Simulation summary

clean Si(001)-2x1 with its in-plane lattice constant changed by +1.5%, reaction SiH2Cl2(g) → SiH2Cl* + Cl* (dissociative adsorption; the two halves go to the two atoms of one dimer) at whichever two nearby dimer atoms give the lowest path (bare Si and bare Si), periodic surface cell, 2.44 nm² / r2SCAN+rVV10 / Si-Si distance at the transition state (a bond that the reaction forms) 3.08 Å / Cl-Si distance at the transition state (a bond that the reaction forms) 2.38 Å / Si-Cl distance at the transition state (a bond that the reaction breaks) 2.18 Å / lower bound on the transition state's imaginary frequency 116 cm-1